DFT results

Compound; Space group; System; Method; Remark; Result
CoPtCu; P4mm; (110) surface, 3.8 Å film; r²SCAN+rVV10; -; work function φ 5.08 eV
CrSeI; P2_1/m, monoclinic; Sb on the Se site, substituted fraction x = 1/8; r²SCAN+rVV10; doubtful; ΔE_sub 2.28 eV
Si7C3; I-4m2, tetragonal; neutral vacant Si site (site 3 of 4), 50-site supercell; GFN1-xTB (tight binding); -; mean density of states in a window of roughly ±0.4 eV centred on E_F 0.047 states/eV per atom
YCuSi; P-6m2; neutral Cu-on-Y antisite, 36-atom cell, from the pure elements; BEEF-vdW; doubtful: it includes the strain energy of another functional's geometry; defect formation enthalpy ΔH_f 3.58 eV
rock-salt InP; -; Sn on the P site, substituted fraction x = 1/27; MACE-MPA-0 (machine-learned potential); -; ΔE_sub 0.37 eV
RuMgAs; P4/nmm, tetragonal; -; HSEsol; -; mean density of states in a window of roughly ±0.4 eV centred on E_F 0.380 states/eV per atom
Pt2LuSi2; P4/nmm, tetragonal; neutral Lu interstitial, 30-atom simulation cell, with respect to the elemental phases; PET-MAD-S 1.6 (machine-learned potential); -; defect formation enthalpy ΔH_f 3.05 eV
Ga4NPAs2; I-42m; (100) surface, 8.0 Å film; AM05; -; work function φ 4.34 eV
Ti3ScP2; I4mm, tetragonal; -; r²SCAN; -; "lattice parameter a 3.654 Å; lattice parameter c 14.07 Å; crystal density 4.427 g/cc; average nearest-neighbor distance ⟨d_NN⟩ 2.612 Å; average distance d_avg from P to the 9 nearest atoms 2.641 Å"
SnZrHf2Se3S5; P1, triclinic; -; rev-vdW-DF2; -; alloy formation enthalpy from the C2/m parent compounds Hf2ZrSnSe8 and Hf2ZrSnS8 -4.173 meV/atom
La3ZnAl3Si2; P-62m; (10-10) surface, 12.5 Å film; GGA-PBEsol; -; surface formation energy 1.14 J/m²
BiF2Cl; Cmcm, orthorhombic; -; r²SCAN; -; calculated direct band gap 4.026 eV
beta′-MoO3; -; Cu on the Mo site (site 2 of 2), substituted fraction x = 1/8; WC; -; "total spin magnetic moment of the cell 5 μB; maximum spin magnetic moment on a single atom 1.216 μB"
rhombohedral NiLaO3(11-20) slab; -; d_slab = 5.4 Å; PBEsol+DMFT; -; largest unscreened (instantaneous) d-shell local moment 1.376 μB
Y3La5S8; R-3m, rhombohedral; neutral vacant Y site, 32-site supercell; LDA; -; calculated energy gap between occupied and unoccupied states 0.000 eV
Ge9Si2C; P3m1, trigonal; neutral vacant Ge site (site 2 of 9), 48-site supercell; GGA-PBEsol; -; mean density of states in a window of roughly ±0.4 eV centred on E_F 0.188 states/eV per atom